Formula; Symmetry; Case; Functional; Result
Na2BrF (110) surface; P4/mmm; 11.2-Å-thick slab; rSCAN; theoretical minimum direct band gap 5.193 eV
Sc2InN3 (10-10) surface; P-3m1; 11.2-Å-thick slab; DFT (PBEsol); surface energy 2.92 J/m²